Computed values

According to r2SCAN+rVV10, the reaction Ge-Se + H2O → Ge-OH + H-Se of one molecule with one Ge-Se bond in amorphous GeSe (at one 2.37 Å bond picked as typical, with the attacked Ge bonded to 2 Se and 2 Ge, and the leaving Se to 2 Ge at an angle of 107° to the bond, at the transition state) (remark: a learned potential made the glass; the highest of 2 saddles) has an imaginary wavenumber with the rest of the glass held still of 35 cm-1, a distance from the attacked Ge to the leaving Se of 2.96 Å, a distance from the attacked Ge to the molecule's O of 2.01 Å, a distance from the molecule's O to the transferred H of 1.04 Å and a distance from the leaving Se to the transferred H of 1.97 Å.